Simulation summary

crystal & symmetry & system & method & refractive index at 589 nm including excitonic effects & observed \\
\hline
tetragonal HfO2 & - & +1.8% shear strain between [001] and [110] & HSE06+BSE & 2.248 & unstrained HfO2 (phase not stated): refractive index 1.95 (infrared) \\
Be1 Mg3 Te4 & Cm, #8 & - & HSE06+BSE & 2.811 & - \\
Ge1 O4 Zr1 & Cmmm, #65 & +0.75% biaxial strain in the (001) plane & HSE06+BSE & 2.143 & - \\
Ga2 O4 Zn1 & Cmcm, #63 & - & HSE06+BSE & 2.059 & Ga2 O4 Zn1 (spinel, Fd-3m): refractive index 1.936 (single crystal, at 800 nm, ellipsometry) \\
γ-Ca2SiO4 & Pnma, #62 & - & HSE06+BSE & 1.759 & refractive index 1.654 (γ, at 589 nm, greatest principal value) \\
Hf1 O8 Sn3 & P-4m2, #115 & -1.5% uniaxial strain along [001] & HSE06+BSE & 1.966 & - \\
zinc blende MgSe & - & +3% biaxial strain in the (110) plane & HSE06+BSE & 2.478 & unstrained MgSe (phase not stated): refractive index 2.44 (at 589 nm) \\
Sr1 Te1 & P63/mmc, #194 & - & G0W0+BSE & 2.551 & Sr1 Te1 (Fm-3m): refractive index 2.408 (at 589 nm) \\
fluorite ZrO2 & - & - & HSE06+BSE & 2.419 & refractive index 2.17 (cubic) \\
β-SiC & - & +0.5% biaxial strain in the (110) plane & HSE06+BSE & 2.753 & unstrained SiC (cubic, F-43m): refractive index 2.6525 (at 589 nm, 300 K, high purity, defect free) \\
Al3GaO6 & Pc & +1% uniaxial strain along [010] & HSE06+BSE & 1.922 & - \\
zinc blende AlP & F-43m, #216 & -3% biaxial strain in the (111) plane & HSE06+BSE & 3.129 & unstrained AlP (F-43m): refractive index 2.95 (at the band-gap energy) \\
Al1 B4 N5 & I-4, #82 & at 6 GPa & HSE06+BSE & 2.144 & - \\
wurtzite BeO & - & +5.4% shear strain between [0001] and [1-100] & HSE06+BSE & 1.810 & unstrained BeO (P63mc): refractive index 1.724 (at 589 nm) \\
Ac1 Cs1 F4 & P4/mmm, #123 & +3% uniaxial strain along [001] & HSE06+BSE & 1.598 & - \\
CdCN2 & R-3m & - & HSE06+BSE & 2.126 & - \\
Lu2Hf2O7 pyrochlore & - & - & HSE06+BSE & 2.065 & - \\
C6 Ge1 Si5 & P31m, #157 & on the lattice of SnSi5C6 & G0W0+BSE & 2.714 & - \\
orthorhombic MgGeN2 & - & - & HSE06+BSE & 2.250 & - \\
Ba1 Mg1 O8 Si2 Sr2 & P-3m1, #164 & - & HSE06+BSE & 1.881 & - \\
Al2 Ba1 O4 & Ama2, #40 & - & HSE06+BSE & 1.750 & Al2 Ba1 O4 (P63): refractive index 1.683 (at 589 nm) \\
zinc blende BP & - & -1% uniaxial strain along [110] & HSE06+BSE & 3.222 & unstrained BP (F-43m): refractive index 3.26 (at 514.5 nm, 298 K, Brewster angle) \\
Al2O3 & R3m & -1.5% biaxial strain in the (0001) plane & HSE06+BSE & 1.822 & unstrained Al2O3 (corundum, R-3c): refractive index 1.76 (average value) \\
ordered Mg0.5Zn0.5S & P3m1, #156 & at 4 GPa & HSE06+BSE & 2.410 & - \\